First-principles data

When CdTi2C MAX phase is calculated with DFT-PBEsol, the mass per unit volume is 6.28 g/cm^3, the E_hull (compound itself excluded from the hull) is 18 meV per atom and the Fermi-level density of states is 0.56 per eV per atom. When In2S3 (Fddd) is calculated with DFT-r2SCAN, the G-modulus is 31 GPa and the modulus of elasticity in tension is 77 GPa.